Calculated properties

rock-salt MgO with 8 Cd for Mg in 16 formula units, one quasi-random cell, stress-free, space group P1, pseudocubic axes a ≤ b ≤ c
functional: DFT (PBEsol)
remark: not checked against measurements; includes local shifts around the defects
site-averaged Mg polar displacement δ$_a$: 0.002 angstrom
mean Mg polar displacement ⟨u$_b$⟩: 0.002 angstrom
average polar shift of Mg in the c direction: 0.004 angstrom
ionic polarization P$_{ion}$ (nominal charges): 0.1 μC/cm2